Formula & Symmetry & System & Method & Remark & Result \\
\hline
Cd$_{3}$MgTe$_{5}$Zn & R3m & (11-20)-oriented surface, 4.5-Å-thick slab & GGA-PBEsol & - & calculated E$_{gap}$ 2.19 eV \\
LaBr2 & R3m & - & BEEF-vdW & - & mean density of states in a window of roughly ±0.2 eV centred on E$_{F}$ 1.600 states/eV per atom; avg. Fermi velocity v$_{F}$ 0.873 10⁵ m/s \\
NaP$_{2}$S$_{6}$Y & P-1 & neutral S-site vacancy (site 2 of 6), 40-atom supercell, elemental reference states & HSE06 & - & formation energy 1.09 eV \\
AuInSb & F-43m & neutral Sb-site vacancy, simulation box of 48 atoms & OFR2 & - & mean density of states in a window of roughly ±0.4 eV centred on E$_{F}$ 0.486 states/eV per atom \\
AlMn$_{2}$Si & P4/mmm & (110)-oriented surface, 6.1-Å-thick slab & r²SCAN & - & workfunction 4.55 eV \\
Mg4Pt2GaGe & P-6m2 & (11-20) surface, 6.5 Å film & GGA-PBEsol & - & calculated E$_{gap}$ 0.00 eV \\
AuGa$_{2}$Mg$_{2}$ & C2/m & Cu on the Au site, 1-in-6 replacement & r²SCAN & - & mean density of states in a window of roughly ±0.4 eV centred on E$_{F}$ 0.283 states/eV per atom \\
Li7VN4 & P42/nmc & neutral Li vacancy (next to 5 Li, 4 N and 1 V), 48-atom cell & GGA-PBEsol & - & calculated widest band gap in the vicinity of the Fermi level 2.296 eV; calculated electronic gap between occupied and empty levels 0.000 eV \\
Ag$_{8}$Au$_{2}$Bi$_{3}$SbSn$_{2}$ & Fmm2 & - & r²SCAN & - & volume per atom 21.5 Å³/atom \\
CrF$_{6}$InSc & C2 & (100)-oriented surface, 8.7-Å-thick slab & HSE06 & - & CBM depth below vacuum 2.37 eV \\
GaRh$_{8}$Y$_{3}$ & Cm & neutral Rh-site vacancy (site 1 of 4), 36-atom supercell, elemental reference states & SG4 & doubtful: it includes the strain energy of another functional's geometry & formation energy 1.46 eV \\
stannite-type Cu$_{2}$S$_{4}$SnZn & - & Ca on the Sn site, 1-in-4 replacement & GGA-PBEsol & - & substitutional energy -1.51 eV \\